Calculated properties

Q: What does r²SCAN give for the La-Ir-Cu compound LaIrCu (space group Imma)?
A: The shear modulus is 38 GPa and the Young's modulus is 103 GPa.

Task: estimate the r²SCAN result for skutterudite Sn3Ir2Te3.
Answer: shear modulus 58 GPa and Young's modulus 144 GPa